Within r2SCAN, O3 Pb1 Po1 (P21/c) is found to have a net spin moment of 0.0 Bohr magnetons per atom.
m-lanthanum niobate(010) was studied in PBEsol, where its ionization energy equals 6.9 eV.
dicalcium aluminate (Ca2Al2O5) (Pmna) was studied in r2SCAN, where its mean atomic volume equals 11 A^3/atom.
The (001) surface of Zn2PtO4 (P21/m) was studied in r2SCAN, where its surface energy σ equals 1.3 J/m^2.
Within r2SCAN, Hf2 Mg1 N3 (P-3m1) is found to have a B_0 of 221 GPa.
La2 Mn1 O6 Ta1(011) (P21/c) was studied in r2SCAN, where its surface energy σ equals 0.8 J/m^2.
Within r2SCAN, Ga1 Ge1 Ni1(110) (F-43m) (no spin) is found to have a WF of 4.8 eV.
N2 Ta1 Zr1 (P63/mmc) (no spin) was studied in r2SCAN, where its formation energy from the elements equals -1.5 eV per atom.